DFT results

[HSE06 hybrid DFT] Sn2GeO6 in Pbcn: calculated bandgap energy = 3.24 eV
[r2SCAN meta-GGA] Sr6HfO8 in Fm-3m, (111) surface (remark: on (111), C next to Sr, H to O, at a higher saddle than the lowest, with the bond at 1.48 Å): E_TS for CH4 dissociation in r2SCAN = 0.16 eV